DFT results

According to LDA, a TiCuAl(112̄0) slab (P6̄m2) (4.2-Å-thick slab) has a work function Φ of 4.55 eV.